DFT results

a-InGaZnO4, Zn atom (bonded to 4 O; 2.95 Å from the defect) at interstitial H (charge -1; as H on metal; nearest metals Zn at 1.7 Å, Ga at 1.8 Å, Zn at 2.7 Å, Ga at 2.9 Å and Zn at 3.0 Å) by LAK on r2SCAN geometries (remark: such values missed their lab check; a learned potential made the glass; usually not the lowest form at this charge) => ⁶⁷Zn quadrupolar coupling constant C_Q -20.9 MHz